| compound | symmetry | case | method | remark | N(E) within ~0.2 eV of EF [states/eV per atom] |
|---|---|---|---|---|---|
| Y2Cu2GeSn | P3m1 | (11-20) surface, 6.5 Å film | LDA | - | 0.632 |
| Mg₂Ga (101̄0) surface | P6₃/mmc | 10.8-Å-thick slab | HSE06 | doubtful | 0.275 |
| SrIr₂Ge₂ (100) surface | I4/mmm | 8.4-Å-thick slab | HISS | - | 0.252 |
| HfNb₂Si₂ | P4/mbm | - | PBEsol | - | 0.222 |